Computed values

HSE06 hybrid DFT gives Hf2MgN2S2 (space group #166) a HSE06 integrated intensity of the strongest infrared band of 4025 km/mol per formula unit, a volume-normalised total infrared band strength at the HSE06 level of 71.48 km/mol per Å³ and a wavenumber of the most intense infrared band calculated with HSE06 of 530 cm^-1.

HSE06+D3 gives α-tin monosulfide (remark: relaxed again to a c axis 6% shorter than its try's) a HSE06 integrated intensity of the strongest infrared band of 625 km/mol per formula unit, a volume-normalised total infrared band strength at the HSE06 level of 36.16 km/mol per Å³, a HSE06 IR intensity ratio I_max/ΣI of 37 % and a highest Γ-point phonon frequency without LO–TO splitting (HSE06) of 272 cm^-1.

HSE06 hybrid DFT predicts that Ag3S4Ta (space group #31) has a HSE06 integrated intensity of the strongest infrared band of 733 km/mol per formula unit, a volume-normalised total infrared band strength at the HSE06 level of 11.34 km/mol per Å³ and a wavenumber of the most intense infrared band calculated with HSE06 of 392 cm^-1.